Computed values

Ru(0001), with a quarter layer of O in hcp hollows (2×2), Co atom (bonded to 7 C, and to 2 Ru of the surface) of intact adsorbed CoCp(CO)2, coverage 0.99 per nm² by r2SCAN+rVV10 -> shortest bond length Co-C 1.88 Å, longest bond length Co-C 2.09 Å, shortest bond length Co-Ru (to the surface) 2.60 Å, longest bond length Co-Ru (to the surface) 2.61 Å, height above the adsorbate-free surface's top heavy atom 1.1 Å
bare Rh(111), Co atom (in C10H10Co2O4; bonded to 4 C and H, and to 2 Rh of the surface) of reacted dicobalt hexacarbonyl tert-butylacetylene (split into C10H10Co2O4 (on Rh) and 2 × CO (on Rh)), coverage 1.01 per nm² by r2SCAN+rVV10 (remark: other products may be lower) -> shortest bond length Co-C 1.73 Å, longest bond length Co-C 2.09 Å, bond length Co-H 1.76 Å, shortest bond length Co-Rh (to the surface) 2.56 Å, longest bond length Co-Rh (to the surface) 2.61 Å, height above the adsorbate-free surface's top heavy atom 2.2 Å
bare Ir(111) slab, Co atom (in C6H5CoO; bonded to 6 C, and to 3 Ir of the surface) of the adsorbed product of the step CoCp(CO)2 → Co(C5H5)(CO)* + CO*, 0.98 nm⁻² coverage by r2SCAN+rVV10 (remark: the product may have lower forms) -> shortest bond length Co-C 1.92 Å, longest bond length Co-C 2.10 Å, shortest bond length Co-Ir (to the surface) 2.46 Å, longest bond length Co-Ir (to the surface) 2.68 Å, height above the adsorbate-free surface's top heavy atom 2.1 Å